With LDA, we obtain for the (101) surface of BaCr2As2 (I4/mmm) (3.8 Å film) (remark: not the ground state) an electronic density of states near the Fermi level (within about 0.2 eV) of 0.519 states/eV per atom, a spin polarization near the Fermi level of -0.98 % and a largest atomic spin magnetic moment of 3.705 μ_B. Calculations on L21 VMn2Al with PBEsol (remark: doubtful) yield an electronic density of states near the Fermi level (within about 0.2 eV) of 0.717 states/eV per atom, a Fermi velocity averaged over the Fermi surface of 2.222 10⁵ m/s, a spin polarization near the Fermi level of -91.41 % and a largest atomic spin magnetic moment of 1.309 μ_B. Measurements on VMn2Al (Fm-3m) find an ordered moment of 1.5 μB (L21, for Mn, 298 K, neutron powder diffraction). With PBEsol, we obtain for a (11-20)-oriented film of AuAg (t_film ≈ 9 Å, surface ∥ parent {110}_cubic) an electronic density of states near the Fermi level (within about 0.2 eV) of 0.345 states/eV per atom. Calculations on Ta2VC3(001) surface (Immm, no. 71) (film thickness 13.7 Å) with LDA yield an electronic density of states near the Fermi level (within about 0.2 eV) of 0.587 states/eV per atom. Calculations on the (10-10) surface of TaMoN2 (P-3m1) (10.0 Å film) with rev-vdW-DF2 yield an electronic density of states near the Fermi level (within about 0.2 eV) of 0.415 states/eV per atom. Calculations on the (100) surface of D023 ZrAl3 (I4/mmm) (8.0 Å film) with PBE yield an electronic density of states near the Fermi level (within about 0.2 eV) of 0.521 states/eV per atom. Calculations on Sn2GeSi (Cm, no. 8) with PBEsol yield an electronic density of states near the Fermi level (within about 0.2 eV) of 0.372 states/eV per atom and a Fermi velocity averaged over the Fermi surface of 9.321 10⁵ m/s. With PBEsol, we obtain for MoP2(010) surface (Cmc21, no. 36) (film thickness 5.6 Å) an electronic density of states near the Fermi level (within about 0.2 eV) of 0.599 states/eV per atom. Calculations on TiPdSi2(100) surface (Pmn21, no. 31) (film thickness 7.8 Å) with PBE yield an electronic density of states near the Fermi level (within about 0.2 eV) of 0.464 states/eV per atom. With revPBE, we obtain for the (11-20) surface of WP (P-6m2) (8.0 Å film) an electronic density of states near the Fermi level (within about 0.2 eV) of 0.732 states/eV per atom. With r2SCAN, we obtain for Fe (Fm-3m, no. 225) (remark: doubtful) an electronic density of states near the Fermi level (within about 0.2 eV) of 1.543 states/eV per atom and a Fermi velocity averaged over the Fermi surface of 3.869 10⁵ m/s. With LDA, we obtain for B2 NiAl(110) surface (Pm-3m, no. 221) (film thickness 14.2 Å) an electronic density of states near the Fermi level (within about 0.2 eV) of 0.497 states/eV per atom. Calculations on TaWMo (Fmm2) with PBEsol yield an electronic density of states near the Fermi level (within about 0.2 eV) of 0.471 states/eV per atom and a Fermi velocity averaged over the Fermi surface of 7.754 10⁵ m/s. Calculations on Co2Al5(110) surface (C2/m, no. 12) (film thickness 10.4 Å) with r2SCAN yield an electronic density of states near the Fermi level (within about 0.2 eV) of 0.541 states/eV per atom. Calculations on the (001) surface of Au (I4/mmm) (7.2 Å film) with WC+SOC (remark: doubtful) yield an electronic density of states near the Fermi level (within about 0.2 eV) of 0.333 states/eV per atom. With LDA, we obtain for a free-standing 2D crystal of VSSe (P63mc, no. 186) (1L nanosheet) (remark: doubtful) an electronic density of states near the Fermi level (within about 0.2 eV) of 0.886 states/eV per atom.